Simulation summary

We ran transition-state theory on ωB97M-V//r2SCAN+rVV10 on the reaction O-H* + HfCl4 → O-HfCl3* + HCl at a full inhibitor layer of 2,2,6,6-tetramethyl-3,5-heptanedione (enol) (bound by Hthd + OH* → C11H19O2* + H2O; 1.4 per nm²), less one molecule per cell, on amorphous SiO2 with 4.1 OH per 100 Å² of surface (1.45 nm² surface unit cell, gas-phase pressure of 10 Pa) (remark: not checked against measurements; one patch of a glass that a learned potential made; the slab has a lower form; with estimated vibrations) and found that its Arrhenius activation energy for reaction from the adsorbed state (250 °C) is 0.59 eV, its log10 of the rate constant from the adsorbed state in s⁻¹ at 250 °C is 7.5, its decadic logarithm of the reverse reaction rate constant, k in s⁻¹, at 250 °C is 11.9, its Arrhenius activation energy for desorption of the gaseous product at 250 °C is 0.27 eV, its base-10 logarithm of the product desorption rate constant in s⁻¹ at 250 °C is 13.0 and its log10 γ (γ = reaction probability per collision) at 250 °C is 0.0. When the reaction [C4H7O2]* + Mo(CO)6 → [C4H7O2]Mo(CO)5* + CO at a full inhibitor layer of butanoic acid (bound by nPrCOOH + OH* → C4H7O2* + H2O; 4.5 per nm²), less one molecule per cell, on amorphous Al2O3 with 7.2 OH per 100 Å² of surface (1.11 nm² surface unit cell, gas-phase pressure of 10 Pa) is calculated with transition-state theory on HSE06-D3(BJ)//r2SCAN+rVV10 (remark: not checked against measurements; an unconfirmed saddle; one patch of a glass that a learned potential made; the reference layer relaxed to a lower form; the slab has a lower form; with estimated vibrations), the Arrhenius activation energy for reaction from the adsorbed state (250 °C) is 1.73 eV, the log10 of the rate constant from the adsorbed state in s⁻¹ at 250 °C is -5.2, the decadic logarithm of the reverse reaction rate constant, k in s⁻¹, at 250 °C is 8.9 and the log10 γ (γ = reaction probability per collision) at 250 °C is -14.2. We ran transition-state theory on r2SCAN+rVV10 on the reaction CH3O3S* + H2O → MeSO3H + OH* at a full inhibitor layer of methanesulfonic acid (bound by MeSO3H + NH2* → CH3SO3* + NH3; 3.4 per nm²) on amorphous Si3N4 with surface densities of 4.3 NH2 and 4.3 NH per nm² (1.16 nm² surface unit cell, gas-phase pressure of 10 Pa) (remark: this method missed its lab check on layers' densities and losses; its edge-sharing tetrahedra may be unusually reactive; one patch of a glass that a learned potential made; the slab has a lower form) and found that its Arrhenius activation energy for reaction from the adsorbed state (250 °C) is 1.67 eV, its base-10 logarithm of the Arrhenius A factor for reaction from the adsorbed precursor state in s⁻¹ at 250 °C is 11.7, its log10 of the rate constant from the adsorbed state in s⁻¹ at 250 °C is -4.4, its decadic logarithm of the reverse reaction rate constant, k in s⁻¹, at 250 °C is -3.4, its Arrhenius activation energy for desorption of the gaseous product at 250 °C is 1.16 eV and its log10 of the pre-exponential factor for product desorption in s⁻¹ at 250 °C is 18.2. When the reaction HfCl4 → HfCl3* + Cl* at a full inhibitor layer of butanoic acid (bound by nPrCOOH → C4H7O2* + ½ H2; 6.3 per nm²), less one molecule per cell, on bare (0001) face of ruthenium (1.57 nm² surface unit cell, gas-phase pressure of 10 Pa) is calculated with transition-state theory on optB88-vdW//r2SCAN+rVV10 (remark: not checked against measurements; from a constrained structure, not a true saddle; the inhibitors move aside, over an unknown barrier; the top may be a constrained point on the way into the layer; with estimated vibrations), the Arrhenius activation energy for reaction from the adsorbed state (250 °C) is 0.87 eV, the log10 of the rate constant from the adsorbed state in s⁻¹ at 250 °C is 3.6 and the log10 γ (γ = reaction probability per collision) at 250 °C is -9.5. We ran transition-state theory on rev-vdW-DF2//r2SCAN+rVV10 on the reaction MoO2Cl2 → MoO2Cl* + Cl* at a full inhibitor layer of ethanethiol (bound by EtSH → C2H5S* + ½ H2; 5.0 per nm²), less one molecule per cell, on clean (100)-oriented TiN surface (1.78 nm² surface unit cell, gas-phase pressure of 10 Pa) (remark: not checked against measurements; from a constrained structure, not a true saddle; its electronic state is in doubt; the inhibitors move aside, over an unknown barrier; with estimated vibrations) and found that its Arrhenius activation energy for reaction from the adsorbed state (400 °C) is 0.64 eV, its log10 of the rate constant from the adsorbed state in s⁻¹ at 400 °C is 8.5 and its log10 of the forward rate per site in s⁻¹ at 400 °C, ignoring the reverse reaction is 4.2.